First-principles data

formula & system & theory & remark & distance from the Pt atom to its nearest neighbour, N (charge +3) [Å] \\
\hline
zinc-blende boron nitride & interstitial Pt & r2SCAN meta-GGA & this charge state isn't settled & 1.86 \\